First-principles data

r2SCAN gives BaNb4O6 (space group P4/mmm) a directionally averaged linear thermal expansion coefficient αL at 1000 K of 8.1 10⁻⁶/K and a directionally averaged linear thermal expansion coefficient αL at 1300 K of 8.2 10⁻⁶/K.
r²SCAN+rVV10 predicts that wurtzite CdTe (space group P63mc) has a directionally averaged linear thermal expansion coefficient αL at 1000 K of 4.9 10⁻⁶/K and a directionally averaged linear thermal expansion coefficient αL at 1300 K of 4.9 10⁻⁶/K.
r2SCAN gives SrCaSn (space group Pnma) a directionally averaged linear thermal expansion coefficient αL at 1000 K of 15.9 10⁻⁶/K.
r2SCAN predicts that Hf3Si2 (space group P4/mbm) has a directionally averaged linear thermal expansion coefficient αL at 100 K of 4.3 10⁻⁶/K, a directionally averaged linear thermal expansion coefficient αL at 200 K of 6.3 10⁻⁶/K, a directionally averaged linear thermal expansion coefficient αL at 300 K of 7.0 10⁻⁶/K, a directionally averaged linear thermal expansion coefficient αL at 400 K of 7.3 10⁻⁶/K, a directionally averaged linear thermal expansion coefficient αL at 500 K of 7.5 10⁻⁶/K and a directionally averaged linear thermal expansion coefficient αL at 700 K of 7.6 10⁻⁶/K.
r2SCAN predicts that ZrGe2 (space group Cmcm) has a directionally averaged linear thermal expansion coefficient αL at 1000 K of 10.8 10⁻⁶/K and a directionally averaged linear thermal expansion coefficient αL at 1300 K of 10.8 10⁻⁶/K.
r²SCAN+rVV10 gives ordered Ga0.875Al0.125Sb (space group F-43m) a directionally averaged linear thermal expansion coefficient αL at 1000 K of 6.8 10⁻⁶/K and a directionally averaged linear thermal expansion coefficient αL at 1300 K of 6.9 10⁻⁶/K.
r2SCAN gives GdTa7O19 (space group P-6c2) a directionally averaged linear thermal expansion coefficient αL at 1000 K of 7.4 10⁻⁶/K and a directionally averaged linear thermal expansion coefficient αL at 1300 K of 7.4 10⁻⁶/K.
r2SCAN gives Mn3Al10 (space group P6_3/mmc) a directionally averaged linear thermal expansion coefficient αL at 100 K of 6.6 10⁻⁶/K, a directionally averaged linear thermal expansion coefficient αL at 200 K of 12.0 10⁻⁶/K, a directionally averaged linear thermal expansion coefficient αL at 300 K of 13.7 10⁻⁶/K, a directionally averaged linear thermal expansion coefficient αL at 400 K of 14.5 10⁻⁶/K, a directionally averaged linear thermal expansion coefficient αL at 500 K of 14.8 10⁻⁶/K and a directionally averaged linear thermal expansion coefficient αL at 700 K of 15.2 10⁻⁶/K.